compound  space group  system  theory  remark  result
potassium niobium oxide  No. 221  -  r2SCAN  -  median optical transition energy E<sub>med</sub> 5.513 eV
Cd2MgWO6  P21/c  -  TPSS  -  median optical transition energy E<sub>med</sub> 5.292 eV
cadmium metagermanate  No. 161  on the lattice of ZnGeO3  PBEsol  -  median optical transition energy E<sub>med</sub> 9.781 eV
Mg<sub>2</sub>N<sub>4</sub>SiSn  No. 121  +1% uniaxial strain along [001]  r2SCAN  -  median optical transition energy E<sub>med</sub> 7.661 eV; energy difference ΔE with respect to the unstrained lattice 0.592 meV atom⁻¹; uniaxial stress (tension positive) 1.749 GPa
HfLaO<sub>6</sub>Sb  No. 149  -  r2SCAN  -  median optical transition energy E<sub>med</sub> 9.437 eV
Cs<sub>3</sub>FH<sub>2</sub>  No. 139  -  r2SCAN  -  median optical transition energy E<sub>med</sub> 9.928 eV; total energy with respect to the Cmcm structure 1.73 meV atom⁻¹
8H-SiC  P63mc  +1.8% shear strain between [11-20] and [1-100]  G0W0+BSE  -  median optical transition energy E<sub>med</sub> 7.440 eV
Ag3PO4  P-43n  +1.6% uniaxial strain along [001]  SCAN  -  median optical transition energy E<sub>med</sub> 8.084 eV; energy difference ΔE with respect to the unstrained lattice 0.665 meV atom⁻¹; uniaxial stress (tension positive) 1.173 GPa
BeHg3STe3  Pmm2  -  LAK  doubtful: so small a gap may close between the k-points  median optical transition energy E<sub>med</sub> 3.279 eV
Ag<sub>2</sub>F<sub>8</sub>Mg  No. 97  -  r2SCAN  -  median optical transition energy E<sub>med</sub> 4.266 eV
Cd3HgS4  Amm2  +0.75% biaxial strain in the (010) plane  mBJ  -  median optical transition energy E<sub>med</sub> 6.836 eV
gold trichloride  No. 14  +4.5% shear strain between [001] and [010]  rev-vdW-DF2  -  median optical transition energy E<sub>med</sub> 3.799 eV; energy difference ΔE with respect to the unstrained lattice 1.927 meV atom⁻¹; shear component of the stress tensor 0.524 GPa
wurtz-stannite CdCu<sub>2</sub>Se<sub>4</sub>Si  -  -  r2SCAN+D4  -  median optical transition energy E<sub>med</sub> 4.829 eV
LiHSe  Cc  -  r2SCAN  -  median optical transition energy E<sub>med</sub> 7.680 eV
Ag2AsOF5  Imm2  -2% biaxial strain in the (001) plane  PBEsol  -  median optical transition energy E<sub>med</sub> 9.154 eV; energy difference ΔE with respect to the unstrained lattice 3.719 meV atom⁻¹; mean biaxial stress (tension positive) -1.481 GPa
O<sub>2</sub>PbSn  No. 59  -  r2SCAN+rVV10  -  median optical transition energy E<sub>med</sub> 1.900 eV